Simulation summary

* chalcopyrite CuInS2: r2SCAN coherence fraction κC/(κP + κC) at 300 K from r2SCAN BTE calculations 2 %, highest-to-lowest directional ratio of lattice thermal conductivity κl at 300 K obtained by solving the BTE with r2SCAN force constants 1.08, lowest principal lattice thermal conductivity at 300 K from the phonon Boltzmann equation with r2SCAN force constants 8.74 W/m·K, average phonon broadening relative to mode frequency at 300 K from the BTE with the r2SCAN functional 1.9 %, phonon thermal conductivity κph in the direction where it is highest, from the Boltzmann equation with r2SCAN at 300 K 9.43 W/m·K, κ-weighted median phonon MFP (r2SCAN, BTE, 300 K) 221.6 nm
* delafossite CuGaO2 (space group R-3m): r2SCAN coherence fraction κC/(κP + κC) at 300 K from r2SCAN BTE calculations 0.0 %, highest-to-lowest directional ratio of lattice thermal conductivity κl at 300 K obtained by solving the BTE with r2SCAN force constants 1.78, lowest principal lattice thermal conductivity at 300 K from the phonon Boltzmann equation with r2SCAN force constants 23.55 W/m·K, average phonon broadening relative to mode frequency at 300 K from the BTE with the r2SCAN functional 1.6 %, phonon thermal conductivity κph in the direction where it is highest, from the Boltzmann equation with r2SCAN at 300 K 41.83 W/m·K, κ-weighted median phonon MFP (r2SCAN, BTE, 300 K) 118.3 nm
* ferroelectric perovskite CdTiO3 (space group Pna21): Boltzmann equation in r²SCAN coherence fraction κC/(κP + κC) at 300 K from r2SCAN BTE calculations 31 %, κl,avg at T = 300 K (r²SCAN) 3.3 W/m·K, highest-to-lowest directional ratio of lattice thermal conductivity κl at 300 K obtained by solving the BTE with r2SCAN force constants 1.29, lowest principal lattice thermal conductivity at 300 K from the phonon Boltzmann equation with r2SCAN force constants 2.85 W/m·K, average phonon broadening relative to mode frequency at 300 K from the BTE with the r2SCAN functional 4.9 %
* Ir2S3 (space group Pbcn): r2SCAN coherence fraction κC/(κP + κC) at 300 K from r2SCAN BTE calculations 0.0 %, ratio of the largest to the smallest principal lattice thermal conductivity at 300 K calculated with r2SCAN 1.4, lattice thermal conductivity along the least conductive direction at 300 K (r2SCAN) 22.38 W/m·K, mean relative phonon linewidth at 300 K (r2SCAN) 0.3 %, phonon thermal conductivity κph in the direction where it is highest, from the Boltzmann equation with r2SCAN at 300 K 31.22 W/m·K, κ-weighted median phonon MFP (r2SCAN, BTE, 300 K) 128.6 nm